Computed values

[PET-OMat-S (machine-learned potential)] Ta4Mn (space group I4/m): volume = 16.8 Å³ per atom
[PET-OMat-S (machine-learned potential)] GaAl2AsBi2 (space group P3m1): volume = 30.2 Å³ per atom
[SevenNet-l3i5+D3(BJ) (machine-learned potential)] GeAlSbSe (space group P3m1): volume = 27.2 Å³ per atom
[SevenNet-l3i5 (machine-learned potential)] Ti4B3C (space group Cm): volume = 10.3 Å³ per atom
[r2SCAN meta-GGA] SnHgNa2Cl6 (space group R3): volume = 26.6 Å³ per atom
[PET-OMAD-S+D3(BJ) (machine-learned potential)] ordered Ga0.2Al0.8Sb (space group R3m): volume = 28.1 Å³ per atom
[HSE06 hybrid DFT] MgSc3Co2 (space group P4/mmm): volume = 18.9 Å³ per atom
[BEEF-vdW] Cd3BaS4 (space group P4/mmm), at 2 GPa: volume = 24.1 Å³ per atom
[PET-MAD-S 1.6 (machine-learned potential)] La3SbBiAs (space group C2/c), at 1 GPa: volume = 33.0 Å³ per atom
[DFT (PBEsol)] RhBa4AsBrCl (space group P2/m), +1% uniaxial strain along [010]: volume = 34.4 Å³ per atom
[r2SCAN meta-GGA] Li2TeF6 (space group P-31m): volume = 11.4 Å³ per atom
[PET-OMat-S (machine-learned potential)] GaB2N2P (space group I-4m2), at 9 GPa: volume = 9.3 Å³ per atom
[vdW-DF3-opt2] ScInW2N6 (space group Pm), -1% biaxial strain in the (100) plane: volume = 14.0 Å³ per atom
[r²SCAN+SOC] Mo6V4TiZr (space group C2/m): volume = 15.2 Å³ per atom
[r2SCAN meta-GGA] SrCaIr4Ge4 (space group Cmmm): volume = 18.4 Å³ per atom
[r2SCAN meta-GGA] Ti2ZnN (space group P63/mmc), +2% biaxial strain in the (0001) plane: volume = 13.4 Å³ per atom
[GAM] AgRb5O2Te (space group P4/mmm): volume = 36.5 Å³ per atom
[DFT (PBEsol)] Sr2ScNbO6 (space group Fm-3m): volume = 13.1 Å³ per atom
[r2SCAN meta-GGA] ordered Cs0.25Rb0.75Te (space group Pm): volume = 41.9 Å³ per atom
[Stillinger-Weber (force field)] Cd4S3Se (space group P-4m2): volume = 25.5 Å³ per atom
[HSE06 hybrid DFT] IrPtGe (space group F-43m): volume = 15.8 Å³ per atom
[DFT (PBEsol)] Cu2NaKBr4 (space group I222): volume = 28.0 Å³ per atom
[r2SCAN meta-GGA] PdTi3 (space group Cmcm): volume = 16.3 Å³ per atom
[PET-OMAD-S (machine-learned potential)] Co2RuSi3 (space group P4/mmm): volume = 11.1 Å³ per atom
[DFT-LDA] half-Heusler PdYSb (space group F-43m), -3.6% biaxial strain in the (001) plane: volume = 21.7 Å³ per atom
[PET-MAD-S 1.6 (machine-learned potential)] Sn2Ge3Se6 (space group C2): volume = 25.7 Å³ per atom
[r2SCAN meta-GGA] SrKP (space group F-43m): volume = 33.9 Å³ per atom
[optB88-vdW] AuAg4In (space group Pm): volume = 18.7 Å³ per atom
[r2SCAN meta-GGA] CdLi2SiSe4 (space group I-4): volume = 24.3 Å³ per atom
[DFT (PBEsol)] K3Cs5S2Se2 (space group Cm), -1.2% uniaxial strain along [100]: volume = 41.5 Å³ per atom
[DFT (PBEsol)] GaZn3La4 (space group R-3m): volume = 25.2 Å³ per atom
[HSE12s+SOC] Au2LiSi (space group Fm-3m): volume = 14.9 Å³ per atom